Al<sub>3</sub>Fe<sub>4</sub>Si in I4/mmm by r2SCAN -> largest atomic magnetic moment 1.80 μB, saturation magnetization 0.00 T, magnitude of the spin polarization at the Fermi level 0.00 %, magnetic energy difference ΔE = E<sub>other</sub> − E<sub>FM</sub> (lowest-energy other order) -37 meV per magnetic atom
Re<sub>2</sub>Ho<sub>5</sub>O<sub>12</sub> in C2/m by r2SCAN (remark: 4f moments left out; the magnetic order is undecided) -> largest atomic magnetic moment 0.23 μB, saturation magnetization 0.05 T, magnetic energy difference ΔE = E<sub>other</sub> − E<sub>FM</sub> (lowest-energy other order) -3.6 meV per magnetic atom
AlFeY in Imma by r2SCAN (remark: the magnetic order is undecided) -> largest atomic magnetic moment 2.76 μB, saturation magnetization 0.00 T, magnitude of the spin polarization at the Fermi level 0.00 %, magnetic energy difference ΔE = E<sub>other</sub> − E<sub>FM</sub> (lowest-energy other order) -4 meV per magnetic atom [experimental value: AlFeY (MgZn2 type, P63/mmc): saturation moment per atom 0.033 μB]
Na<sub>2</sub>Ni<sub>3</sub>P<sub>2</sub>O<sub>10</sub>H<sub>2</sub> in C2/m by r2SCAN+U -> largest atomic magnetic moment 1.69 μB, saturation magnetization 0.00 T, magnetic energy difference ΔE = E<sub>other</sub> − E<sub>FM</sub> (lowest-energy other order) -3 meV per magnetic atom
Sr6Co3RuO12 in R32 by r2SCAN+U -> largest atomic magnetic moment 2.60 μB, saturation magnetization 0.00 T, magnetic energy difference ΔE = E<sub>other</sub> − E<sub>FM</sub> (lowest-energy other order) -5 meV per magnetic atom
Rh<sub>3</sub>Fe<sub>13</sub> in P4/mmm by r2SCAN -> largest atomic magnetic moment 3.04 μB, saturation magnetization 2.30 T, magnitude of the spin polarization at the Fermi level 49 %, magnetic energy difference ΔE = E<sub>other</sub> − E<sub>FM</sub> (lowest-energy other order) 142 meV per magnetic atom
Os<sub>7</sub>Sc<sub>4</sub>Ge<sub>6</sub> in Im-3m by r2SCAN -> largest atomic magnetic moment 0.17 μB, saturation magnetization 0.05 T, magnitude of the spin polarization at the Fermi level 12 %
RhPt3 in I4/mmm by r2SCAN -> largest atomic magnetic moment 0.98 μB, saturation magnetization 0.40 T, magnitude of the spin polarization at the Fermi level 7 %, magnetic energy difference ΔE = E<sub>other</sub> − E<sub>FM</sub> (lowest-energy other order) 48 meV per magnetic atom
FeMnY<sub>2</sub>O<sub>6</sub> in P2<sub>1</sub>/c by HSEsol (remark: the magnetic order is undecided) -> largest atomic magnetic moment 3.90 μB, saturation magnetization 0.11 T, magnetic energy difference ΔE = E<sub>other</sub> − E<sub>FM</sub> (lowest-energy other order) -88 meV per magnetic atom
Fe3Co2 in R-3m by r2SCAN -> largest atomic magnetic moment 3.00 μB, saturation magnetization 2.47 T, magnitude of the spin polarization at the Fermi level 38 %, magnetic energy difference ΔE = E<sub>other</sub> − E<sub>FM</sub> (lowest-energy other order) 231 meV per magnetic atom [experimental value: Fe3Co2 (Im-3m): saturation magnetisation 2.45 T (film, electrodeposited with 3 g/L reducer additive, unannealed, under 0.8% boron, VSM)]
Fe3Co7 in P4/mmm by r2SCAN -> largest atomic magnetic moment 3.06 μB, saturation magnetization 2.27 T, magnitude of the spin polarization at the Fermi level 51 %, magnetic energy difference ΔE = E<sub>other</sub> − E<sub>FM</sub> (lowest-energy other order) 123 meV per magnetic atom [experimental value: Fe3Co7 (Im-3m): saturation magnetisation 1.933 T (298 K)]
Fe<sub>2</sub>NaK<sub>3</sub>O<sub>8</sub> in P-3m1 by r2SCAN+U -> largest atomic magnetic moment 1.41 μB, saturation magnetization 0.00 T, magnetic energy difference ΔE = E<sub>other</sub> − E<sub>FM</sub> (lowest-energy other order) -2 meV per magnetic atom
FeVZr in Amm2 by r2SCAN -> largest atomic magnetic moment 2.40 μB, saturation magnetization 0.18 T, magnitude of the spin polarization at the Fermi level 30 %
Al<sub>4</sub>Co<sub>2</sub>Fe in I4/mmm by r2SCAN -> largest atomic magnetic moment 1.49 μB, saturation magnetization 0.028 T, magnitude of the spin polarization at the Fermi level 48 %
CoBa<sub>2</sub>H<sub>6</sub> in Fm-3m by r2SCAN -> largest atomic magnetic moment 0.49 μB, saturation magnetization 0.00 T, magnitude of the spin polarization at the Fermi level 0.00 %, magnetic energy difference ΔE = E<sub>other</sub> − E<sub>FM</sub> (lowest-energy other order) -19 meV per magnetic atom
Fe<sub>2</sub>Li<sub>2</sub>Si<sub>4</sub>O<sub>11</sub> in P-1 by r2SCAN+U (remark: the magnetic order is undecided) -> largest atomic magnetic moment 3.43 μB, saturation magnetization 0.44 T, magnetic energy difference ΔE = E<sub>other</sub> − E<sub>FM</sub> (lowest-energy other order) -1 meV per magnetic atom